Simulation summary

BiCoSe in P213 by DFT-r2SCAN => elastic shear modulus 70.7 GPa, tensile modulus 172 GPa, transverse contraction ratio 0.22, ρ 9.99 g cm⁻³, incompressibility K 101 GPa, elastic anisotropy (universal index) 0.11
La2RuAgZn in P21/m by DFT-r2SCAN => elastic shear modulus 11.9 GPa, tensile modulus 33.1 GPa, transverse contraction ratio 0.39, ρ 7.55 g cm⁻³, incompressibility K 51.1 GPa, elastic anisotropy (universal index) 2.9
Ba2SrYO4 in P2/m by DFT-r2SCAN => elastic shear modulus 55.1 GPa, tensile modulus 139 GPa, transverse contraction ratio 0.26, ρ 6.01 g cm⁻³, incompressibility K 97.8 GPa, elastic anisotropy (universal index) 0.04
ScRu5Al4 in P4/mmm by DFT-r2SCAN => elastic shear modulus 89.8 GPa, tensile modulus 234 GPa, transverse contraction ratio 0.31, ρ 7.88 g cm⁻³, incompressibility K 201 GPa, elastic anisotropy (universal index) 0.05